* CuBTeSe (Cc, #9): HSE06 computed bandgap energy 1.9 eV